cerium ruthenium boride (CeRu₃B₂) (P6/mmm) by r2SCAN => colour CIELAB (L*) 80, colour CIELAB (a*) -4, colour CIELAB (b*) 6, colour CIELAB (C*) 7
Ca-In-Bi compound CaIn₆Bi₂ (C2/m) by r²SCAN+rVV10 => resistivity times mean free path along worst axis 20.9 ×10⁻¹⁶ Ω m²